First-principles data

crystal & space group & system & theory & remark & result \\
\hline
InGaZnO4 (amorphous, quench rate = 270 K/ps) & - & O atom (bonded to 3 In and 1 Zn; 2.98 Å from the defect) at interstitial H (charge +1; as a hydroxyl; nearest metals Zn at 2.6 Å, Zn at 2.6 Å, Zn at 2.7 Å, In at 2.9 Å and Ga at 3.1 Å) & DFT-r2SCAN & not checked against measurements; a learned potential made the glass; without the cell's charged background, about 0.2 eV higher per unit of positive charge; with the core hole its sign may differ & initial-state chemical shift of the O 1s binding energy from its mean in the defect-free film 0.17 eV; initial-state ΔBE(O 1s) vs. the same atom without the defect -0.25 eV \\
the aqueous oxidation of the Si-Si bond of Si(SiH3)F2-SiH3 (a cluster model of silicon) by H2O2 with H3O⁺ & - & 3 further explicit waters, etchant at 1 mol/L, its parts already together, multistep oxidation & ωB97M-V/SMD//B3LYP-D4 & this method missed its lab check & electronic energy of the reactant complex relative to the isolated reactants -29.3 kJ mol⁻¹; E_elec rel. to isolated reactants (TS1, Si-O formation/H transfer) -7.7 kJ mol⁻¹; E_el(adduct intermediate) − E_el(separated reactants) -7.6 kJ mol⁻¹; electronic energy of the second transition state relative to the separated reactants (Si-O forms, Si-Si breaks, O-O breaks and H transfer) 29.0 kJ/mol; electronic energy ΔE of the product complex referenced to the free reactants -593.4 kJ mol⁻¹ \\
SiH2I2 adsorbed on bare monoclinic ZrO2(-111) & - & coverage 0.75 per nm², intact & r2SCAN+rVV10 & not checked against measurements; partly dissociated, with a bond stretched by over 18%; at best metastable, as a reacted form is lower in r2SCAN+rVV10 & E_ad (negative values indicate attraction to the surface) -1.95 eV \\
monoclinic HfO2 & P21/c & Nb on Hf's site, charge -1, spin 1, about C1 symmetry, nucleus: Hf with 7 O at 2.06 to 2.25 Å, 3.38 Å from the atom with the most spin & r2SCAN on HSE06 geometries & hardly checked against measurements for such a metal; the isotropic part lacks core polarization & isotropic hyperfine coupling constant of ¹⁷⁷Hf 2.99 MHz; b(¹⁷⁷Hf) in A∥ = a + 2b 0.23 MHz \\
C on the O sublattice at the 180° domain boundary on (010) in polar orthorhombic Hf0.5Zr0.5O2 (Pca2_1, No. 29) & - & with the tetragonal pattern reversed and the polar layers in register, which is locally Pbca, cations ordered in planes that alternate along c, charge -2, defect at (0.25, 0.75, 0.25) of the non-polar parent's cell, 3-fold O site, one defect per 53 Å² of wall & PBEsol on r2SCAN+rVV10 geometries & not checked against measurements; uncorrected for its images' field, which can attract the wall & defect–domain-wall binding energy (positive = attractive) 0.005 eV; magnitude of the energy change of the defect from one domain to the other 0.001 eV \\
monoclinic (P21/c) ZrO2 with Te on 6.25% of the cation sites & - & stress-free, one quasi-random Zr30Te2O64 cell & DFT-r2SCAN & not checked against measurements & ⟨ε_∞⟩ 4.96 \\
Ni(CH2CHCH2)Cp adsorbed on Si-terminated NiSi2(111) precovered with 5.2 I per nm² & - & 1.15 nm² cell & r2SCAN+rVV10//rev-vdW-DF2 & the same calculation in rev-vdW-DF2 missed its lab check on clean surfaces; it binds differently on the clean surface & shift in adsorption energy vs. the clean surface (positive if weaker) 0.80 eV \\
interstitial hydrogen in an amorphous Al2O3 stack between TiN(001) electrodes & - & 1.1 angstrom from the electrode's outer atomic plane at interface no. 1, 8.6×10¹³ per square centimetre & DFT-r2SCAN & one site in one model; only its sign was checked against measurements & change in the barrier to electrons at the gate electrode (positive when the effective work function goes up) -0.07 eV \\
polar o-ZrO2 with 9.38% of the cations replaced by Co and 4.69% of the O sites left vacant as compensation & - & σ = 0, single SQS configuration, Zr29Co3O61 & r2SCAN+rVV10 & - & mean static dielectric constant at fixed strain 23.7; static k value along the long a-axis at fixed strain 21.3; strain-clamped static dielectric constant ε_bb 24.0; clamped static relative permittivity along the polar axis c 26.0 \\
free-standing (101) slab of tetragonal (P42/nmc) Hf0.5Zr0.5O2 with 6 cation layers & - & indexed on a 3.6 × 3.6 × 5.2 Å cell, Hf and Zr in alternate planes, bare, doped with 1 Ti for Hf per 45 Å² cell, dopants in the second cation layer & r2SCAN+rVV10 & not checked against measurements & energy of solution of rutile TiO2 with formation of monoclinic HfO2 0.109 eV per Ti; ΔE_vac(doped) − ΔE_vac(undoped) with ΔE_vac taken as dopant-side face minus far face 0.07 eV \\
AlTiAu2 & Fm-3m, no. 225 & at the r2SCAN equilibrium geometry & HSE06 + Boltzmann transport with a constant mean free path & the same calculation in r2SCAN missed its lab check; the lattice has imaginary phonons at 295 K in one or more functionals & apparent Hall density at T = 295 K based on the magnitude of the average R_H 1.57 ×10²² cm⁻³; μ_H(295 K) per nm of mean free path 2.95 cm²/(V s) \\
amorphous In-Ga-Zn oxide (In:Ga:Zn = 3:1:2) & - & Ga atom (bonded to 4 O; to 5 O without the defect; 3.46 Å from the defect) at interstitial H (charge +1; as a hydroxyl; nearest metals Zn at 2.5 Å, In at 2.5 Å, Zn at 2.7 Å, In at 2.8 Å and Ga at 3.5 Å) & LAK on r2SCAN geometries & such values missed their lab check; a learned potential made the glass; includes a lasting rearrangement of the glass & ⁷¹Ga C_Q -13.2 MHz \\
Hf adsorbed on free-standing single-layer InSe & - & - & r2SCAN+rVV10+SOC & such values missed their lab check & (2+/+) double donor level above the valence band 0.19 eV; (2+/+) double donor level below the conduction band 1.85 eV; defect level ε(+2/+1) with respect to the vacuum level -6.05 eV \\
AlOs & Pm-3m, no. 221 & Al interstitial (Al_i) & RPBE & not checked against measurements; uses lower magnetic states in which it wasn't relaxed & effective energy of formation of the defect at 300 °C, stoichiometric crystal 5.52 eV \\
amorphous In-Zn-O with In:Zn = 1:1 & - & O atom (bonded to 4 In; 2.97 Å from the defect) at interstitial H (charge -1; as H on metal; nearest metals Zn at 1.7 Å, In at 1.9 Å, Zn at 2.5 Å, Zn at 3.2 Å and In at 3.3 Å) & HSE06 on r2SCAN geometries & such values missed their lab check; a learned potential made the glass; usually not the lowest form at this charge & ¹⁷O C_Q 1.22 MHz \\
NH2/NH-terminated β-Si3N4(0001) with 6.0 NH2 nm⁻² and 6.0 NH nm⁻² & - & surface N atom (bonded to H and Si, and to Ti of the adsorbate; accepting an H bond from N; 0.1 Å above the adsorbate-free surface's top heavy atom) beside intact adsorbed TiI4, adsorbate coverage of 0.67 per nm² & HSE06 ΔSCF on r2SCAN+rVV10 geometries & its lab check passed, but had no case like this; a bond of the surface opens & N 1s core-electron binding energy (CEBE) from the adsorbate-free substrate's vacuum level on a scale anchored to one measured line 400.92 eV; ΔE_B(N 1s) relative to the substrate line 0.48 eV \\
HfZrO4 & Pc & Fe on Hf's site, polar orthorhombic phase, Hf and Zr in alternate (001) planes, charge -1, spin 5/2, about C1 symmetry, nucleus: Zr with 7 O at 2.02 to 2.29 Å, 3.59 Å from the atom with the most spin & r2SCAN on HSE06 geometries & hardly checked against measurements for such a metal; the isotropic part lacks core polarization; in a test radical the isotropic part was over 25% off the all-electron value & anisotropic component (A∥ − A_iso)/2 of the ⁹¹Zr hyperfine tensor -0.33 MHz \\
Ir & Fm-3m & B step (close-packed, with a triangular microfacet) on the (111) surface, unreconstructed, one layer high & DFT-PBEsol & the same calculation in r2SCAN+rVV10 missed its lab check & isolated-step energy per unit length (extrapolated from terrace widths of 5.5 to 14.9 Å) 236.2 meV/Å \\
In-doped Cu Σ5 (210)[001] symmetric tilt grain boundary (fcc) & - & substitutional at the most open Cu site, one solute per 0.86 nm² & DFT-r2SCAN & this method missed its lab check & solute binding energy relative to a substitutional site in bulk Cu, negative if bound -0.85 eV \\
Ca-doped wurtzite GaN with 6.25% cation substitution and compensating N vacancies on 2.08% of N sites & - & unstressed single-domain crystal, disorder represented by a single Ga45Ca3N47 quasirandom cell & r2SCAN+rVV10 & not checked against measurements & 33 component of the piezoelectric stress tensor e 1.08 C/m2; 31 component of the piezoelectric stress tensor e -0.41 C/m2; 15 component of the piezoelectric stress tensor e -0.31 C/m2; e31,f -0.72 C/m2 \\
Cu in hcp Ru at the symmetric tilt grain boundary with boundary plane (11-23) and rotation axis [1-100] & - & substitutional at the most open Ru site, one solute per 0.83 nm² & DFT-r2SCAN & this method missed its lab check & solute binding energy relative to a substitutional site in bulk Ru, negative if bound -0.69 eV \\
3C-SiC (F-43m) at a substitutional Te doping level of 4.5×10²⁰/cm³ (0.926% of Si sites) & - & without spin-orbit coupling, periodic arrangement of neutral dopant atoms, undoped bulk r2SCAN cell dimensions & DFT-r2SCAN & the same calculation in HSE06 missed its lab check & calculated electron-induced band gap change in the pristine host (jellium model, equal carrier density) -0.008 eV; optical mass m_opt with the donors replaced by host atoms and jellium at the same free-electron count 0.349 mₑ; unscreened plasma energy ħω_p of the undoped host at the same electron density in jellium 1.88 eV \\
As in place of one Ti atom 0.2 Å below the TiN(100) surface & - & As relaxes off the site & rev-vdW-DF2 & run without spin, though it may be magnetic & As height above the topmost atoms of the clean surface 1.20 Å; distance of As from the ideal lattice position 1.73 Å; nearest As–N separation 1.95 Å; Bader charge on As 0.61 e; largest atomic displacement in the host lattice 0.17 Å \\
amorphous In-Zn-O with In:Zn = 1:5 & - & Zn atom (bonded to 4 O at 1.91 to 2.11 Å) (the higher in coupling of 2 such), quenched structure 2, no defects & DFT-r2SCAN & such values missed their lab check; a learned potential made the glass; the sign means little, as η is near 1 & nuclear quadrupole coupling constant C_Q of ⁶⁷Zn 19.2 MHz; η (EFG) 0.99 \\
Ruddlesden-Popper Sr2TiO4 with 2 Ti replaced by Sn per 4 formula units & - & lowest arrangement found, stress-free, space group P21/c, the ideal Ruddlesden-Popper cell's axes a ≤ b & DFT (LDA) & the same calculation in PBEsol on the r2SCAN+rVV10 structure missed its lab check & clamped-ion permittivity ε_∞,a 4.36; ε_∞ along b 4.36; high-frequency relative permittivity parallel to the c axis 4.40 \\
gaseous ZrCl(OEt) & - & name: chloro(ethoxo)zirconium & ωB97M-V//ωB97X-D3(BJ) & not checked against measurements; a ground state's spin is unsure; not a one-electron transition, so may not be a spectrum's first strong band & ionisation energy (vertical) 6.61 eV \\
O interstitial in an amorphous In-Ga mixed oxide (In:Ga = 3:1 by moles of metal) & - & at a site where it relaxes in charge state 0 to a peroxide ion, with O–In bonds of 2.23 and 2.24 Å on one O and 2.07 and 2.17 Å on the other & HISS & a learned potential made the glass; not checked against measurements, and a related check on crystals missed; one site in one model & (0/2−) transition level below the conduction band 1.25 eV; (0/2−) transition level above the valence band 1.96 eV \\
gas-phase dissociative electron attachment e⁻ + LaCl2(NHMe) → LaCl(NHMe)⁻ + Cl & - & - & ωB97M-V//ωB97X-D3(BJ) & not checked against measurements & thermodynamic threshold (T = 0 K) 4.58 eV \\
OH-terminated α-cristobalite SiO2(101), 4.9 single SiOH/nm² & - & reaction O-SiMe3* + H2O2 → O-SiMe2(OMe)* + H2O (oxidant's insertion; following O-H* + SiMe3(NMe2) → O-SiMe3* + HNMe2; the grafted Si is bonded to one O of the surface), slab model with a 1.63 nm² lateral cell & transition-state theory on HSE06-D3(BJ)//r2SCAN+rVV10 & not checked against measurements & log10 k_ads→TS (k in s⁻¹) at 300 °C -4.5; log10 k_ads→TS (k in s⁻¹) at 400 °C -2.1 \\
clean (110) facet of W & - & reaction Hf(OiPr)4 → Hf(OiPr)3* + OiPr* (Hf(OiPr)4 = tetraisopropoxohafnium) at a full inhibitor layer of butanethiol (bound by BuSH → C4H9* + S* + ½ H2; 2.7 per nm²), less one molecule per cell,, 1.48 nm² of surface per supercell & rev-vdW-DF2//r2SCAN+rVV10 & not checked against measurements; the inhibitors move aside, over an unknown barrier & ΔE, separated reactants → adsorbed products -1.08 eV \\
otherwise clean Si(111)-2×2 with adatoms & - & reaction Br* + H* → HBr(g) (recombinative desorption) at an adatom and the nearest rest atom (Si-Br and Ge-H), 1.54 nm² cell & transition-state theory on RPBE//r2SCAN+rVV10 & r2SCAN+rVV10 missed its lab check on barriers; the products lie above the transition state; the saddle may be that of another motion & log10 of the rate coefficient for crossing the barrier, in s⁻¹, at 400 °C 0.9; log10 of the rate coefficient for crossing the barrier, in s⁻¹, at 600 °C 3.7; log10 of the rate coefficient for crossing the barrier, in s⁻¹, at 800 °C 5.6; log10 of the rate coefficient for crossing the barrier, in s⁻¹, at 1000 °C 6.8 \\
HCl adsorbed on monolayer MoSe2 (freestanding) & - & 0.66 intact molecules per nm² & r2SCAN+rVV10 & not checked against measurements & E_ad (negative values indicate attraction to the surface) -0.17 eV \\